DFT results

Q: What does BEEF-vdW give for the (110) facet of cubic GaIrRuCr (#216) (4.2 Å film) (remark: not the ground state)?
A: The calculated bandgap is 0.0 eV.

Q: What does r²SCAN+D3(BJ) give for the (10-10) facet of trigonal AlIn2N3 (#164) (8.2 Å film)?
A: The calculated bandgap is 0.0 eV.

Task: estimate the PBEsol+DMFT result for orthorhombic Ni2La2SrBaO8 (#38).
Answer: calculated bandgap 0.0 eV

Q: What does HSE give for the (010) facet of monoclinic Bi2AgS3F (#11) (7.9 Å film)?
A: The calculated bandgap is 2.2 eV.

Task: estimate the HSE result for triclinic Pb2SrO2Br2 (#2).
Answer: calculated bandgap 3.4 eV

Task: estimate the TASK result for tetragonal Ir8ReMn (#83).
Answer: calculated bandgap 0.0 eV

Q: What does TM give for the (110) facet of cubic RhTlFr2F6 (#225) (13.1 Å film)?
A: The calculated bandgap is 1.8 eV.

Q: What does BEEF-vdW give for Ba2Cu6P3 (P-62m)?
A: The calculated bandgap is 0.0 eV.

Q: What does HSE12s give for rhombohedral Sc4S (#166)?
A: The calculated bandgap is 0.0 eV.

Task: estimate the HSE result for the (100) surface of Ti5Ge (Cmmm) (7.8 Å film).
Answer: calculated bandgap 0.0 eV

Q: What does HSE give for the (100) facet of triclinic Pb7S5Se2 (#2) (8.2 Å film)?
A: The calculated bandgap is 1.7 eV.

Q: What does GGA-PBEsol give for the (110) surface of ZrPd2In (P4/mmm) (4.8 Å film)?
A: The calculated bandgap is 0.0 eV.
Measurements on bulk ZrPd2In (Heusler, Fm-3m) find a band gap of 0 eV (a metal, no gap).